Calculated properties

Q: What does MACE-MPA-0 (machine-learned potential) give for rhombohedral BiNaO3 (R3c)?
A: The bulk modulus is 86 GPa.

Task: estimate the RPBE result for a 2D slab of Te2W.
Answer: lowest optical phonon at the zone centre (negative if imaginary) 116.6 cm⁻¹

Q: What does PBE+U give for monoclinic FMnNa2O2 (C2/m)?
A: The lattice constant a is 5.764 Å, the lattice constant b is 2.963 Å, the lattice constant c is 16.38 Å and the β of the conventional cell is 92.20 °.

Task: estimate the DFT-r2SCAN result for cubic perovskite CsCdF3 (Pm-3m) (remark: doubtful).
Answer: hole mass (harmonic mean over directions) 0.987 m_e

Task: estimate the PET-OMAD-S (machine-learned potential) result for hexagonal BaHfIr6Si4 (P6/mmm).
Answer: energy of formation -0.7 eV/atom

Task: estimate the SCAN result for face-centered tetragonal In.
Answer: density of states within about 0.2 eV of the Fermi level 0.457 states/eV per atom and mean Fermi velocity 15.35 10⁵ m/s

Q: What does PBE+D3(BJ) give for hexagonal InS (P-6m2) ((0001) in-plane biaxial strain of +3%)?
A: The energy relative to the unstrained cell is 11.48 meV/atom and the mean in-plane stress, positive in tension is 2.449 GPa.

Q: What does MACE-MPA-0 (machine-learned potential) give for 4H-GeC (P63mc) (-1% biaxial strain in the (0001) plane)?
A: The volume is 12 Å³/atom.

Task: estimate the HSEsol result for tetragonal AlLiO2 (P41212).
Answer: calculated band gap 6.4 eV

Q: What does DFT-PBE give for RuNiGe2 (P21) (+1% biaxial strain in the (010) plane)?
A: The volume is 14 Å³/atom.

Task: estimate the MACE-MPA-0 (machine-learned potential) result for Pd2Ni2SiGe3 (Pm) (+3.6% biaxial strain in the (001) plane).
Answer: volume 15 Å³/atom

Q: What does DFT-PBE give for trigonal CNRuW (P3m1)?
A: The density of states within about 0.2 eV of the Fermi level is 0.488 states/eV per atom.